{"formula": "AlGa4P2As3", "sg": "R3m, No. 160", "case": "(0001) plane strained biaxially by -1.5%", "xc": "DFT-PBEsol", "ε_⊥ (normal to the (0001) plane) [%]": 0.716}